Calculated properties

formula & case & method & remark & result \\
\hline
bare Ag(111) & ordered monolayer of the phosphonic acid C8H19O3P (R-PO(OH)2 → RPO3H* + ½ H2, R = octyl) & rev-vdW-DF2 & this kind of calculation missed its lab check & molecular areal density of lowest energy per molecule (candidates 3.47, 3.97 and 4.63) 3.97 molecules/nm² \\
clean copper (111) surface & ordered monolayer of the thiol C6H5F9S (R-SH → RS* + ½ H2, R = 1H,1H,2H,2H-perfluorohexyl) & rev-vdW-DF2 & this kind of calculation missed its lab check; without the metal adatoms that real thiolates bind & molecular areal density of lowest energy per molecule (candidates 2.6, 3.04 and 3.64) 3.04 molecules/nm² \\
clean (100) facet of TiN & ordered monolayer of the phosphonic acid C11H25O3P (R-PO(OH)2 → RPO3H* + ½ H2, R = undecyl) & optB88-vdW on rev-vdW-DF2 geometries & this kind of calculation missed its lab check & molecular areal density of lowest energy per molecule (candidates 3.2, 3.74 and 4.48) 4.48 molecules/nm² \\
bare monoclinic HfO$_{2}$($\bar{1}$11) substrate & ordered monolayer of the thiol C11H25NS (R-SH → RS* + H*, R = 11-aminoundecyl, H* on a surface anion) & optB88-vdW on rev-vdW-DF2 geometries & this kind of calculation missed its lab check; at one density or more, protons moved, so the layer isn't quite the equation's product & surface coverage giving the lowest energy per molecule, out of 2.29 and 4.58 2.29 molecules/nm² \\
bare monoclinic WO$_{3}$(001) substrate & ordered monolayer of the phosphonic acid C18H39O3P (R-PO(OH)2 → RPO3H* + H*, R = octadecyl, H* on a surface anion) & optB88-vdW on rev-vdW-DF2 geometries & this kind of calculation missed its lab check; at one density or more, protons moved, so the layer isn't quite the equation's product & surface coverage giving the lowest energy per molecule, out of 1.84 and 3.69 3.69 molecules/nm² \\
β-Si3N4(0001) with 6.0 OH and 6.0 NH per nm² & ordered monolayer of the silanetriol C12H12O3Si (O-H* + R-Si(OH)3 → O-Si(OH)2R* + H2O, R = biphenyl-4-yl) & r²SCAN+rVV10 on rev-vdW-DF2 geometries & this kind of calculation missed its lab check; the silanes aren't cross-linked & surface coverage giving the lowest energy per molecule, out of 2 and 4 2.00 molecules/nm² \\
clean molybdenum (110) surface & ordered monolayer of the thiol C6H6S (R-SH → RS* + ½ H2, R = phenyl) & r²SCAN+rVV10 on rev-vdW-DF2 geometries & this kind of calculation missed its lab check & molecular areal density of lowest energy per molecule (candidates 3.58, 4.09 and 4.77) 3.58 molecules/nm² \\
clean platinum (111) surface & ordered monolayer of the thiol C4H10S (R-SH → RS* + ½ H2, R = butyl) & optB88-vdW on rev-vdW-DF2 geometries & this kind of calculation missed its lab check & molecular areal density of lowest energy per molecule (candidates 3.75, 4.28 and 5) 3.75 molecules/nm² \\
clean (10$\bar{1}$0) facet of GaN & ordered monolayer of the thiol C18H38S (R-SH → RS* + H*, R = octadecyl, H* on a surface anion) & BEEF-vdW on rev-vdW-DF2 geometries & this kind of calculation missed its lab check & molecular areal density of lowest energy per molecule (candidates 2.43, 3.04 and 4.06) 3.04 molecules/nm² \\
clean (111) facet of Cu$_{2}$O & ordered monolayer of the thiol C12H10S (R-SH → RS* + H*, R = biphenyl-4-yl, H* on a surface anion) & BEEF-vdW on rev-vdW-DF2 geometries & this kind of calculation missed its lab check; a non-stoichiometric surface may be more stable; at one density or more, the molecules pull a cation off the surface, and may etch it; at one density or more, includes a rearrangement of the surface & surface coverage giving the lowest energy per molecule, out of 3.23 and 4.84 3.23 molecules/nm² \\
bare wurtzite ZnO(10-10) & ordered monolayer of the thiol C8H18S (R-SH → RS* + H*, R = octyl, H* on a surface anion) & rev-vdW-DF2 & this kind of calculation missed its lab check & molecular areal density of lowest energy per molecule (candidates 2.98, 3.98 and 4.47) 2.98 molecules/nm² \\
clean cobalt (0001) surface & ordered monolayer of the phosphonic acid C8H19O3P (R-PO(OH)2 → RPO3* + H2, R = octyl) & optB88-vdW on rev-vdW-DF2 geometries & this kind of calculation missed its lab check & molecular areal density of lowest energy per molecule (candidates 3.17, 3.81 and 4.76) 4.76 molecules/nm² \\
hydrogen-terminated silicon (111) surface with a single hydrogen atom on every outermost silicon atom & ordered monolayer of the alkene C14H28 (Si-H* + R-CH=CH2 → Si-CH2CH2R*, R = dodecyl) & r²SCAN+rVV10 on rev-vdW-DF2 geometries & this kind of calculation missed its lab check & molecular areal density of lowest energy per molecule (candidates 3.13, 3.91 and 5.21) 3.91 molecules/nm² \\
bare (101) surface of anatase TiO$_{2}$ & ordered monolayer of the phosphonic acid C11H25O3P (R-PO(OH)2 → RPO3H* + H*, R = undecyl, H* on a surface anion) & BEEF-vdW on rev-vdW-DF2 geometries & this kind of calculation missed its lab check; at one density or more, protons moved, so the layer isn't quite the equation's product & molecular areal density of lowest energy per molecule (candidates 2.58, 3.45 and 5.17) 2.58 molecules/nm² \\
hydroxylated α-Al$_{2}$O$_{3}$(0001) surface with 15.3 bridging OH groups per nm² & ordered monolayer of the silanetriol C12H12O3Si (O-H* + R-Si(OH)3 → O-Si(OH)2R* + H2O, R = biphenyl-4-yl) & BEEF-vdW on rev-vdW-DF2 geometries & this kind of calculation missed its lab check; the silanes aren't cross-linked & surface coverage giving the lowest energy per molecule, out of 3.41 and 5.11 3.41 molecules/nm² \\
clean gold (111) surface & ordered monolayer of the thiol C12H10S (R-SH → RS* + ½ H2, R = biphenyl-4-yl) & BEEF-vdW on rev-vdW-DF2 geometries & this kind of calculation missed its lab check; without the metal adatoms that real thiolates bind; without the herringbone reconstruction & molecular areal density of lowest energy per molecule (candidates 3.43, 3.92 and 4.58) 3.43 molecules/nm² \\
bare Ru(0001) & ordered monolayer of the phosphonic acid C12H11O3P (R-PO(OH)2 → RPO3H* + ½ H2, R = biphenyl-4-yl) & rev-vdW-DF2 & this kind of calculation missed its lab check & molecular areal density of lowest energy per molecule (candidates 3.17, 3.97 and 4.54) 3.97 molecules/nm² \\
clean tungsten (110) surface & ordered monolayer of the alcohol C18H38O (R-OH → RO* + ½ H2, R = octadecyl) & optB88-vdW on rev-vdW-DF2 geometries & this kind of calculation missed its lab check & molecular areal density of lowest energy per molecule (candidates 3.54, 4.04 and 4.72) 3.54 molecules/nm² \\
clean rhodium (111) surface & ordered monolayer of the phosphonic acid C12H27O3P (R-PO(OH)2 → RPO3H* + ½ H2, R = dodecyl) & rev-vdW-DF2 & this kind of calculation missed its lab check & molecular areal density of lowest energy per molecule (candidates 3.22, 4.02 and 4.6) 4.02 molecules/nm² \\